DFT results

r2SCAN+rVV10 run on GeSi in R-3m finished: shear modulus = 63 GPa, Young's modulus = 152 GPa